Relaxed structures from a DFT study of In on Zn's site at the Zn core of the 30° Shockley partial in ZnSe (F-43m)

They can include metastable forms and reference structures, such as a clean host or a free molecule. Learned potentials proposed many of the starting structures, and made any amorphous part.

The defect in the perfect supercell (InSe288Zn287, charge -1), relaxed in r2SCAN:
576
Lattice="20.8208 -19.63 0 20.8208 19.63 0 0 0 16.0279" pbc="T T T"
Se 20.82 -17.174 -0.002
Zn 23.133 -16.359 -0.001
Se 16.192 -13.898 -0.002
Se 23.129 -13.906 -0.001
Zn 18.505 -13.083 -0.002
Zn 25.441 -13.092 -0.001
Se 25.436 -10.637 -0.001
Zn 20.815 -9.815 -0.002
Zn 27.746 -9.824 0.005
Se 27.724 -7.366 0.008
Zn 23.123 -6.543 -0.001
Se 30.064 -4.082 0.002
Se 37.024 -4.083 0.003
Zn 25.439 -3.268 0
Se 32.38 -0.78 0.008
Se 39.332 -0.812 -0.001
Zn 0.006 0.003 -0.001
Zn 27.755 0.007 0
Zn 34.705 0.018 0.004
Se 34.7 2.467 -0.001
Zn 9.252 3.264 -0.001
Zn 30.07 3.283 -0.001
Zn 37.016 3.281 -0.001
Se 9.25 5.719 -0.002
Se 16.199 5.716 -0.001
Zn 11.565 6.523 0.001
Se 11.564 8.986 0.003
Zn 13.893 9.736 0.015
Se 20.831 12.268 -0.001
Zn 16.272 13.101 0.016
Zn 18.525 16.367 0.001
Zn 30.013 -6.528 0.053
Zn 32.354 -3.217 0.053
Se 13.96 12.212 0.129
Zn 19.663 -16.357 2.002
Se 19.66 -13.904 2.002
Se 26.601 -13.906 2.002
Zn 15.036 -13.081 2.002
Zn 21.972 -13.088 2.002
Se 15.034 -10.629 2.002
Se 21.97 -10.635 2.002
Se 28.913 -10.635 2.003
Zn 10.41 -9.811 2.001
Zn 17.347 -9.813 2.002
Zn 24.281 -9.818 2.004
Se 10.411 -7.358 2.001
Se 17.346 -7.361 2.001
Se 24.272 -7.364 2.006
Se 31.224 -7.364 2.009
Zn 12.723 -6.542 2.001
Zn 19.658 -6.544 2.002
Zn 26.576 -6.541 2.014
Se 5.786 -4.088 2.002
Se 12.724 -4.089 2.001
Se 19.662 -4.091 2.001
Se 26.596 -4.088 2.004
Se 33.544 -4.081 2.009
Zn 8.099 -3.271 2.002
Zn 15.037 -3.273 2.001
Zn 21.973 -3.271 2.002
Zn 28.903 -3.261 2.012
Zn 35.864 -3.261 2.009
Se 1.16 -0.816 2.003
Se 8.097 -0.818 2.002
Se 15.038 -0.82 2.001
Se 21.977 -0.819 2.001
Se 28.913 -0.811 2.004
Se 35.858 -0.812 2.002
Zn 3.473 0.001 2.002
Zn 10.411 -0.003 2.002
Zn 17.351 -0.005 2.001
Zn 24.287 0.002 2.002
Zn 31.22 0.026 2.014
Zn 38.175 0.006 2.002
Se 17.353 2.448 2.001
Se 3.47 2.455 2.002
Se 10.41 2.451 2.002
Se 24.291 2.454 2
Se 31.226 2.473 2.006
Se 38.17 2.457 2.002
Zn 5.783 3.27 2.002
Zn 12.724 3.263 2.002
Zn 19.665 3.268 2
Zn 26.602 3.276 2.002
Zn 33.543 3.283 2.004
Se 12.726 5.718 2.004
Se 19.668 5.722 2.001
Se 26.605 5.728 2.001
Se 33.542 5.734 2.002
Zn 8.093 6.537 2.003
Zn 15.046 6.517 2.009
Zn 21.981 6.542 2
Zn 28.916 6.55 2.001
Se 15.054 8.971 2.02
Se 21.983 8.996 2.001
Se 28.918 9.002 2.001
Zn 10.403 9.806 2.01
Zn 17.365 9.806 2.004
Zn 24.295 9.816 2
Se 17.381 12.262 2.021
Se 24.297 12.27 2.001
Zn 19.692 13.089 2.01
Zn 26.609 13.09 2.001
Se 19.672 15.542 2.004
Zn 21.986 16.362 2.002
Zn 33.523 -6.527 2.067
Se 20.82 -17.175 4.005
Zn 23.133 -16.358 4.005
Se 16.191 -13.902 4.005
Se 23.131 -13.905 4.005
Zn 18.504 -13.086 4.005
Zn 25.443 -13.089 4.005
Se 11.565 -10.628 4.005
Se 18.502 -10.633 4.005
Se 25.442 -10.634 4.005
Zn 13.878 -9.812 4.005
Zn 20.814 -9.816 4.006
Zn 27.753 -9.817 4.007
Se 13.878 -7.359 4.005
Se 20.811 -7.363 4.006
Se 27.751 -7.362 4.006
Zn 9.256 -6.54 4.004
Zn 16.19 -6.543 4.004
Zn 23.119 -6.543 4.009
Zn 30.059 -6.539 4.014
Se 9.255 -4.087 4.005
Se 16.192 -4.09 4.005
Se 23.129 -4.09 4.006
Se 30.07 -4.086 4.007
Se 37.018 -4.088 4.007
Zn 4.632 -3.269 4.005
Zn 11.568 -3.272 4.005
Zn 18.505 -3.274 4.004
Zn 25.438 -3.267 4.007
Zn 32.379 -3.258 4.014
Se 4.629 -0.816 4.005
Se 11.568 -0.818 4.005
Se 18.508 -0.822 4.003
Se 25.443 -0.815 4.006
Se 32.384 -0.809 4.007
Se 39.329 -0.816 4.005
Zn 0.002 0.002 4.005
Zn 6.942 0 4.005
Zn 13.881 -0.004 4.005
Zn 20.819 -0.002 4.004
Zn 27.753 0.007 4.007
Zn 34.7 0.008 4.007
Se 13.883 2.449 4.006
Se 6.94 2.454 4.005
Se 20.822 2.451 4.003
Se 27.758 2.459 4.006
Se 34.699 2.459 4.005
Zn 9.254 3.269 4.005
Zn 16.198 3.258 4.007
Zn 23.134 3.272 4.003
Zn 30.068 3.285 4.009
Zn 37.014 3.276 4.005
Se 9.253 5.724 4.005
Se 16.203 5.711 4.011
Se 23.137 5.725 4.003
Se 30.072 5.735 4.006
Zn 11.567 6.536 4.006
Zn 18.514 6.536 4.005
Zn 25.449 6.546 4.004
Zn 32.386 6.55 4.006
Se 11.567 8.994 4.007
Se 18.518 8.99 4.008
Se 25.451 8.998 4.003
Zn 13.882 9.804 4.009
Zn 20.831 9.812 4.005
Zn 27.763 9.82 4.004
Se 13.891 12.261 4.024
Se 20.838 12.266 4.011
Se 27.765 12.272 4.004
Zn 16.205 13.09 4.01
Zn 23.149 13.089 4.007
Se 23.14 15.542 4.006
Zn 18.514 16.362 4.006
Zn 19.663 -16.357 6.008
Se 19.661 -13.904 6.008
Se 26.602 -13.905 6.008
Zn 15.034 -13.084 6.008
Zn 21.974 -13.087 6.008
Se 15.033 -10.631 6.008
Se 21.973 -10.633 6.008
Se 28.915 -10.634 6.008
Zn 10.41 -9.81 6.008
Zn 17.346 -9.815 6.008
Zn 24.284 -9.816 6.008
Se 10.411 -7.358 6.008
Se 17.344 -7.362 6.008
Se 24.283 -7.362 6.008
Se 31.227 -7.362 6.009
Zn 12.723 -6.542 6.008
Zn 19.654 -6.544 6.008
Zn 26.592 -6.541 6.008
Zn 33.539 -6.539 6.006
Se 5.787 -4.087 6.008
Se 12.724 -4.089 6.008
Se 19.66 -4.091 6.008
Se 26.599 -4.088 6.009
Se 33.544 -4.086 6.009
Zn 8.1 -3.27 6.008
Zn 15.037 -3.274 6.008
Zn 21.97 -3.27 6.008
Zn 28.908 -3.265 6.007
Zn 35.859 -3.266 6.008
Se 1.158 -0.817 6.008
Se 8.098 -0.816 6.008
Se 15.038 -0.821 6.008
Se 21.974 -0.818 6.008
Se 28.914 -0.813 6.009
Se 35.858 -0.814 6.008
Zn 3.472 0.001 6.008
Zn 10.412 -0.001 6.008
Zn 17.352 -0.009 6.008
Zn 24.285 0.004 6.008
Zn 31.225 0.01 6.008
Zn 38.173 0.004 6.008
Se 17.356 2.443 6.008
Se 3.469 2.455 6.008
Se 10.411 2.453 6.008
Se 24.289 2.456 6.008
Se 31.227 2.461 6.009
Se 38.17 2.456 6.008
Zn 5.782 3.271 6.008
Zn 12.725 3.267 6.008
Zn 19.667 3.266 6.008
Zn 26.6 3.277 6.008
Zn 33.542 3.278 6.008
Se 12.726 5.722 6.008
Se 19.671 5.719 6.008
Se 26.604 5.729 6.008
Se 33.542 5.73 6.008
Zn 8.094 6.54 6.008
Zn 15.042 6.533 6.007
Zn 21.983 6.541 6.008
Zn 28.915 6.553 6.008
Se 15.045 8.988 6.007
Se 21.986 8.994 6.008
Se 28.917 9.004 6.008
Zn 10.405 9.813 6.008
Zn 17.359 9.81 6.007
Zn 24.298 9.816 6.008
Se 17.362 12.265 6.007
Se 24.303 12.269 6.008
Zn 19.676 13.087 6.007
Zn 26.614 13.09 6.008
Se 19.668 15.541 6.008
Zn 21.983 16.36 6.008
Se 20.82 -17.175 8.012
Zn 23.133 -16.358 8.012
Se 16.191 -13.902 8.011
Se 23.131 -13.904 8.012
Zn 18.504 -13.086 8.011
Zn 25.444 -13.089 8.011
Se 11.565 -10.628 8.011
Se 18.502 -10.633 8.011
Se 25.443 -10.634 8.011
Zn 13.878 -9.812 8.011
Zn 20.814 -9.816 8.011
Zn 27.753 -9.817 8.009
Se 13.878 -7.359 8.012
Se 20.811 -7.363 8.01
Se 27.752 -7.362 8.01
Zn 9.256 -6.54 8.012
Zn 16.19 -6.543 8.012
Zn 23.119 -6.542 8.007
Zn 30.06 -6.539 8.002
Se 9.255 -4.088 8.012
Se 16.192 -4.09 8.012
Se 23.128 -4.089 8.011
Se 30.069 -4.086 8.011
Se 37.018 -4.088 8.01
Zn 4.632 -3.269 8.011
Zn 11.568 -3.272 8.012
Zn 18.505 -3.274 8.012
Zn 25.437 -3.267 8.008
Zn 32.38 -3.259 8.001
Se 4.629 -0.816 8.011
Se 11.568 -0.819 8.011
Se 18.508 -0.822 8.013
Se 25.443 -0.815 8.011
Se 32.384 -0.809 8.01
Se 39.329 -0.816 8.011
Zn 0.003 0.002 8.011
Zn 6.942 0 8.011
Zn 13.881 -0.004 8.011
Zn 20.819 -0.001 8.012
Zn 27.753 0.008 8.008
Zn 34.7 0.008 8.008
Se 13.882 2.449 8.011
Se 6.94 2.455 8.011
Se 20.822 2.451 8.013
Se 27.758 2.459 8.011
Se 34.699 2.459 8.011
Zn 9.254 3.269 8.011
Zn 16.198 3.258 8.009
Zn 23.134 3.272 8.012
Zn 30.068 3.285 8.007
Zn 37.014 3.276 8.011
Se 9.253 5.724 8.011
Se 16.203 5.711 8.005
Se 23.137 5.725 8.012
Se 30.071 5.735 8.01
Zn 11.567 6.536 8.011
Zn 18.515 6.536 8.009
Zn 25.449 6.546 8.012
Zn 32.386 6.55 8.011
Se 11.567 8.994 8.01
Se 18.518 8.99 8.007
Se 25.451 8.998 8.012
Zn 13.882 9.804 8.003
Zn 20.831 9.812 8.009
Zn 27.763 9.82 8.012
Se 13.892 12.261 7.991
Se 20.838 12.266 8.005
Se 27.765 12.272 8.013
Zn 16.206 13.09 8.003
Zn 23.149 13.089 8.009
Se 23.139 15.542 8.011
Zn 18.514 16.362 8.011
Zn 33.525 -6.528 9.947
Zn 19.663 -16.357 10.015
Se 19.66 -13.904 10.015
Se 26.602 -13.905 10.015
Zn 15.036 -13.081 10.014
Zn 21.972 -13.088 10.014
Se 15.034 -10.629 10.015
Se 21.97 -10.634 10.014
Se 28.913 -10.635 10.014
Zn 10.41 -9.811 10.015
Zn 17.347 -9.813 10.015
Zn 24.28 -9.818 10.012
Se 10.411 -7.358 10.016
Se 17.346 -7.361 10.015
Se 24.272 -7.364 10.011
Se 31.224 -7.363 10.009
Zn 12.723 -6.541 10.015
Zn 19.658 -6.544 10.015
Zn 26.576 -6.541 10.001
Se 5.786 -4.088 10.015
Se 12.724 -4.089 10.015
Se 19.662 -4.091 10.016
Se 26.596 -4.088 10.013
Se 33.544 -4.082 10.009
Zn 8.099 -3.271 10.015
Zn 15.036 -3.273 10.015
Zn 21.972 -3.271 10.015
Zn 28.902 -3.261 10.005
Zn 35.864 -3.261 10.007
Se 1.16 -0.816 10.014
Se 8.097 -0.818 10.015
Se 15.037 -0.82 10.015
Se 21.976 -0.819 10.016
Se 28.912 -0.81 10.013
Se 35.858 -0.812 10.014
Zn 3.473 0.001 10.015
Zn 10.411 -0.003 10.015
Zn 17.351 -0.005 10.015
Zn 24.287 0.002 10.015
Zn 31.219 0.026 10.001
Zn 38.175 0.005 10.014
Se 17.353 2.448 10.015
Se 3.47 2.455 10.015
Se 10.41 2.451 10.014
Se 24.291 2.455 10.016
Se 31.226 2.472 10.011
Se 38.17 2.457 10.015
Zn 5.783 3.27 10.015
Zn 12.724 3.263 10.014
Zn 19.665 3.268 10.015
Zn 26.602 3.276 10.015
Zn 33.543 3.282 10.012
Se 12.726 5.718 10.013
Se 19.668 5.722 10.015
Se 26.605 5.728 10.015
Se 33.542 5.733 10.014
Zn 8.094 6.537 10.014
Zn 15.046 6.516 10.005
Zn 21.981 6.542 10.015
Zn 28.916 6.55 10.015
Se 15.054 8.971 9.993
Se 21.982 8.996 10.015
Se 28.918 9.002 10.015
Zn 10.404 9.806 10.007
Zn 17.366 9.805 10.01
Zn 24.296 9.816 10.015
Se 17.381 12.262 9.994
Se 24.297 12.27 10.015
Zn 19.693 13.088 10.006
Zn 26.609 13.09 10.015
Se 19.672 15.542 10.013
Zn 21.986 16.362 10.014
Se 13.964 12.21 11.885
Se 20.82 -17.174 12.018
Zn 23.133 -16.359 12.018
Se 16.192 -13.898 12.018
Se 23.129 -13.905 12.018
Zn 18.506 -13.084 12.018
Zn 25.441 -13.092 12.017
Se 11.566 -10.628 12.019
Se 18.503 -10.631 12.018
Se 25.436 -10.636 12.017
Zn 13.879 -9.812 12.018
Zn 20.815 -9.815 12.018
Zn 27.746 -9.824 12.012
Se 13.879 -7.359 12.019
Se 20.813 -7.362 12.019
Se 27.723 -7.366 12.008
Zn 9.255 -6.541 12.019
Zn 16.191 -6.543 12.019
Zn 23.123 -6.543 12.018
Zn 30.013 -6.528 11.965
Se 9.255 -4.088 12.019
Se 16.193 -4.09 12.019
Se 23.13 -4.09 12.019
Se 30.064 -4.082 12.016
Se 37.023 -4.083 12.014
Zn 4.631 -3.27 12.018
Zn 11.568 -3.272 12.019
Zn 18.505 -3.273 12.019
Zn 25.439 -3.268 12.017
Zn 32.353 -3.218 11.965
Se 4.628 -0.817 12.018
Se 11.567 -0.818 12.019
Se 18.508 -0.821 12.019
Se 25.445 -0.816 12.019
Se 32.38 -0.78 12.009
Se 39.332 -0.812 12.018
Zn 0.006 0.003 12.018
Zn 6.941 -0.002 12.018
Zn 13.881 -0.004 12.019
Zn 20.819 -0.001 12.019
Zn 27.755 0.007 12.017
Zn 34.705 0.018 12.012
Se 6.939 2.452 12.018
Se 13.882 2.45 12.018
Se 20.822 2.452 12.019
Se 27.759 2.458 12.019
Se 34.7 2.467 12.017
Zn 9.253 3.263 12.018
Zn 16.197 3.262 12.018
Zn 23.134 3.272 12.019
Zn 30.07 3.283 12.017
Zn 37.016 3.281 12.017
Se 9.25 5.719 12.018
Se 16.199 5.716 12.017
Se 23.136 5.725 12.019
Se 30.073 5.734 12.018
Zn 11.566 6.524 12.016
Zn 18.512 6.536 12.018
Zn 25.448 6.545 12.018
Zn 32.386 6.55 12.018
Se 11.564 8.987 12.014
Se 18.514 8.993 12.017
Se 25.45 8.998 12.019
Zn 13.895 9.736 11.998
Zn 20.829 9.814 12.018
Zn 27.762 9.819 12.019
Se 20.831 12.268 12.017
Se 27.764 12.272 12.019
Zn 16.274 13.1 11.999
Zn 23.144 13.088 12.019
Se 23.138 15.541 12.018
Zn 18.525 16.367 12.016
Zn 19.669 -16.35 14.022
Se 19.663 -13.899 14.022
Se 26.591 -13.915 14.022
Zn 15.036 -13.081 14.022
Zn 21.975 -13.086 14.022
Se 28.888 -10.656 14.022
Se 15.035 -10.629 14.022
Se 21.972 -10.632 14.022
Zn 10.41 -9.811 14.022
Zn 17.347 -9.813 14.022
Zn 24.282 -9.817 14.023
Se 10.411 -7.358 14.022
Se 17.346 -7.36 14.022
Se 24.278 -7.362 14.022
Se 31.069 -7.419 14.024
Zn 12.723 -6.541 14.022
Zn 19.658 -6.544 14.022
Zn 26.584 -6.539 14.023
In 33.541 -6.539 14.02
Se 5.786 -4.088 14.022
Se 12.724 -4.089 14.022
Se 19.662 -4.091 14.022
Se 26.598 -4.088 14.022
Se 33.544 -3.915 14.024
Zn 8.099 -3.271 14.022
Zn 15.036 -3.273 14.022
Zn 21.973 -3.271 14.022
Zn 28.903 -3.26 14.023
Zn 35.923 -3.22 14.023
Se 1.157 -0.817 14.022
Se 8.097 -0.818 14.022
Se 15.038 -0.819 14.022
Se 21.977 -0.819 14.022
Se 28.914 -0.812 14.022
Se 35.869 -0.781 14.022
Zn 3.471 -0.002 14.022
Zn 10.411 -0.003 14.022
Zn 17.351 -0.005 14.022
Zn 24.287 0.002 14.022
Zn 31.221 0.019 14.022
Zn 38.189 0.022 14.023
Se 17.353 2.448 14.022
Se 3.466 2.451 14.022
Se 10.41 2.451 14.022
Se 24.291 2.454 14.022
Se 31.228 2.468 14.022
Se 38.175 2.47 14.022
Zn 5.778 3.262 14.022
Zn 12.724 3.263 14.022
Zn 19.666 3.268 14.022
Zn 26.602 3.276 14.022
Zn 33.543 3.282 14.022
Se 12.724 5.719 14.022
Se 19.668 5.722 14.022
Se 26.605 5.728 14.022
Se 33.543 5.733 14.022
Zn 8.082 6.518 14.022
Zn 15.043 6.522 14.022
Zn 21.981 6.542 14.022
Zn 28.916 6.55 14.022
Se 15.046 8.984 14.022
Se 21.982 8.996 14.022
Se 28.918 9.002 14.022
Zn 10.384 9.736 14.023
Zn 17.365 9.805 14.021
Zn 24.295 9.816 14.022
Se 17.365 12.265 14.022
Se 24.297 12.269 14.022
Zn 19.686 13.089 14.022
Zn 26.609 13.089 14.022
Se 19.669 15.542 14.022
Zn 21.985 16.36 14.022
Se 11.566 -10.628 16.026
Se 18.503 -10.631 16.026
Zn 13.879 -9.812 16.026
Se 13.879 -7.359 16.026
Se 20.813 -7.362 16.026
Zn 9.255 -6.541 16.025
Zn 16.191 -6.543 16.026
Se 9.255 -4.088 16.026
Se 16.193 -4.09 16.026
Se 23.13 -4.09 16.026
Zn 4.63 -3.27 16.026
Zn 11.568 -3.272 16.026
Zn 18.505 -3.273 16.026
Se 4.628 -0.817 16.026
Se 11.567 -0.818 16.026
Se 18.508 -0.821 16.025
Se 25.445 -0.816 16.025
Zn 6.941 -0.002 16.026
Zn 13.881 -0.004 16.026
Zn 20.819 -0.001 16.025
Se 6.939 2.452 16.026
Se 13.882 2.45 16.026
Se 20.822 2.452 16.025
Se 27.76 2.458 16.025
Zn 16.197 3.262 16.025
Zn 23.134 3.272 16.025
Se 23.136 5.725 16.025
Se 30.073 5.734 16.025
Zn 18.512 6.536 16.025
Zn 25.449 6.545 16.025
Zn 32.386 6.55 16.026
Se 18.514 8.992 16.026
Se 25.45 8.998 16.025
Zn 20.829 9.814 16.025
Zn 27.762 9.819 16.025
Se 27.764 12.272 16.025
Zn 23.144 13.088 16.025
Se 23.138 15.541 16.026
